Calculated properties

Task: estimate the TASK result for tetragonal LiHg₂AlSe₄ (space group I-4).
Answer: calculated VBM–CBM gap 2.09 eV

Task: estimate the DFT-r2SCAN result for tetragonal SrPtGe₃ (space group I4mm) (uniaxially strained by +1.2% along [001]).
Answer: mean transverse strain ε_trans -0.436 %

Task: estimate the PET-MAD-S 1.6 (machine-learned potential) result for monoclinic InAlB₂N₄ (space group Pm) (remark: without LO-TO splitting).
Answer: highest Γ-point phonon frequency 1107 1/cm

Q: What does optPBE-vdW give for tetragonal LaPdGa₆ (space group P4/mmm)?
A: The mean atomic volume is 19.8 A^3/atom.

Q: What does DFT-r2SCAN give for PbMg3SeTe3 (space group P3m1) (remark: without LO-TO splitting)?
A: The highest Γ-point phonon frequency is 290 1/cm.

Q: What does DFT-r2SCAN give for hexagonal In₃P₂As (space group P6₃mc)?
A: The mean atomic volume is 26.6 A^3/atom.

Task: estimate the DFT-r2SCAN result for Na2PbCdCl6 (space group R3) (+1.5% uniaxial strain along [1-100], other dimensions held) (remark: without LO-TO splitting).
Answer: highest Γ-point phonon frequency 244 1/cm

Task: estimate the DFT-PBEsol result for cubic Ba₆HfO₈ (space group Fm-3m) (under an applied pressure of 1 GPa).
Answer: static dielectric constant ε_0 25.0